Simulation summary

Task: estimate the vdW-DF-cx result for Mg₂V₃O₈ (space group P6₃mc).
Answer: net moment 0.23 μB per atom

Task: estimate the MS2 result for RhCu (space group R-3m).
Answer: volume 12.6 Å³ per atom